First-principles data

## film of SiO₂ on (001) Si₀.₇₅Ge₀.₂₅ fully strained to Si, Ge vacancy (charge -1; spin moment 1 μB; 6.3 Å into the Si0.75Ge0.25 from the interface; nearest its centre are Si at 1.7 Å, Si at 2.0 Å and Ge at 2.0 Å) in a stack
PBEsol on HSE06 geometries results
remark: atoms' shifts narrowly missed their lab check; one small model of the interface; the alloy is an ordered stand-in
initial-state Si 2p binding-energy shift caused by the defect (one atom 3.6 Å from the defect's centre): -0.04 eV
initial-state Si 2p binding-energy shift caused by the defect (one atom 3.7 Å from the defect's centre, the lower in value of 2 sorts there): -0.43 eV
initial-state Si 2p binding-energy shift caused by the defect (one atom 3.7 Å from the defect's centre, the higher in value of 2 sorts there): -0.14 eV
initial-state Si 2p binding-energy shift caused by the defect (one atom 3.8 Å from the defect's centre, the lower in value of 2 sorts there): -0.32 eV
initial-state Si 2p binding-energy shift caused by the defect (one atom 3.8 Å from the defect's centre, the higher in value of 2 sorts there): -0.16 eV
initial-state Si 2p binding-energy shift caused by the defect (one atom 3.9 Å from the defect's centre, the 4th highest in value of 4 sorts there): -0.48 eV

## SiO₂ on (11̄00) 4H-SiC, C on Si's site (charge -1; spin moment 1 μB; 2.3 Å into the 4H-SiC from the interface; nearest its centre are C at 0.0 Å, C at 1.6 Å and C at 1.6 Å) in a stack
PBEsol on HSE06 geometries results
remark: atoms' shifts narrowly missed their lab check; one small model of the interface
initial-state Si 2p binding-energy shift caused by the defect (one atom 3.0 Å from the defect's centre, the lower in value of 2 sorts there): -0.35 eV
initial-state Si 2p binding-energy shift caused by the defect (mean over 2 atoms 3.0 Å from the defect's centre, the higher in value of 2 sorts there): -0.28 eV
initial-state O 1s binding-energy shift caused by the defect (one atom 3.1 Å from the defect's centre): -0.46 eV
initial-state C 1s binding-energy shift caused by the defect (mean over 2 atoms 3.2 Å from the defect's centre): -0.42 eV
initial-state Si 2p binding-energy shift caused by the defect (one atom 3.2 Å from the defect's centre): -0.19 eV